At the HSE06 on r2SCAN geometries level, a Ga atom (bonded to 4 O; 3.86 Å from the defect) at interstitial H (charge -1; as a hydroxyl; nearest metals Ga at 2.4 Å, Zn at 2.5 Å, Zn at 2.5 Å, In at 2.6 Å and In at 3.1 Å) in InGaZnO4 (amorphous, low density, 5.24 g/cm³) (remark: such values missed their lab check; a learned potential made the glass; metals trap two of the electrons, and in HSE06 such forms are almost never as stable as charge +1; includes a lasting rearrangement of the glass) shows a quadrupole coupling C_Q of ⁷¹Ga of 15.7 MHz.